First-principles data

PBEsol gives NbS<sub>4</sub>V (Cmmm) (pressure: 2 GPa) a first-shell Nb bond distance (max.) of 2.460 Å and a volume change of -1.695 %. r2SCAN gives C<sub>8</sub>NbTa<sub>5</sub>V<sub>2</sub> (P2/m) (+1.5% [100] uniaxial strain) a first-shell Nb bond distance (max.) of 2.228 Å and a mean transverse strain ε<sub>trans</sub> of -0.315 %. PBEsol gives ordered Ta<sub>0.5</sub>Nb<sub>0.5</sub>P (Pc) ((001) plane strained biaxially by -1.5%) a first-shell Nb bond distance (max.) of 2.507 Å and a lattice strain perpendicular to the (001) planes of 1.432 %. PBEsol gives K2SbNbO6 (Pmm2) a first-shell Nb bond distance (max.) of 2.120 Å. PBEsol predicts that Nb<sub>2</sub>PdPtSi<sub>2</sub> (Pmn2<sub>1</sub>) has a first-shell Nb bond distance (max.) of 3.440 Å. PBEsol predicts that NbSi<sub>4</sub>TiV<sub>2</sub> (Pmmm) ((010) plane strained biaxially by -1%) has a first-shell Nb bond distance (max.) of 2.904 Å and a lattice strain perpendicular to the (010) planes of 1.216 %. PBEsol predicts that NbWGeSi3 (No. 38) (+3.6% biaxial strain in the (100) plane) has a first-shell Nb bond distance (max.) of 2.799 Å and a lattice strain perpendicular to the (100) planes of -1.056 %. PBEsol gives Fe<sub>2</sub>Mo<sub>2</sub>NbSc (Imm2) (+0.5% [010] uniaxial strain) a first-shell Nb bond distance (max.) of 3.136 Å and a mean transverse strain ε<sub>trans</sub> of -0.141 %.